Compound & Symmetry & System & Method & Remark & Result \\
\hline
the gas-phase reaction Ni(C5Me5)2 → Ni(C5Me5) + C5Me5 & - & - & ωB97M-V//PBE0-D3(BJ) & not checked against measurements; a ground state's spin is unsure & bond dissociation enthalpy (BDE) at 298 K 350.1 kJ/mol; reaction free energy at 298 K and 1 bar 281 kJ/mol; reaction free energy at 500 K and 1 bar 232 kJ/mol; reaction free energy at 700 K and 1 bar 183 kJ/mol \\
gas-phase dissociative ionization e⁻ + nPrCHO → CH2CH2CHO⁺ (much stretched) + CH3 + 2 e⁻ & - & parent molecule: butanal & ωB97M-V//ωB97X-D3(BJ) & DFT may falsely share the charge between the ion's pieces & thermochemical threshold E$_{th}$(0 K) 11.87 eV \\
one Ti atom adsorbed on 6% biaxially tensile-strained free-standing pristine monolayer 1H-MoS$_{2}$ & - & - & r2SCAN+rVV10 & not checked against measurements; may not be converged; a trap on the path costs more to leave; the highest hop lies on one face, not in the crossing & cross-layer diffusion barrier starting at the landing site 0.56 eV \\
β-Si3N4 & P63/m & interstitial Pt & r2SCAN with HSE06 band edges & a lower state may be missing; spin-orbit coupling matters here, and is left out; less sure for a partly filled d or f shell; the host's gap may be too narrow & (+2/+1) CTL above the VBM 1.10 eV; (+2/+1) CTL below the CBM 4.67 eV; (+1/0) CTL above the VBM 1.89 eV; (+1/0) CTL below the CBM 3.88 eV; (0/-2) CTL above the VBM 4.01 eV; (0/-2) CTL below the CBM 1.75 eV \\